| formula | symmetry | system | method | remark | ΔE<sub>B</sub>(Li 1s) relative to Li_Mg (q = -1) [eV] |
|---|---|---|---|---|---|
| magnesium oxide (MgO) | Fm-3m | Li<sub>Mg</sub>–V<sub>O</sub>, charge +1, atom: Li with 5 O at 1.92 to 2.15 Å, part of the defect | HSE06 ΔSCF on r2SCAN geometries | such values missed their lab check, which had only other elements | 0.93 |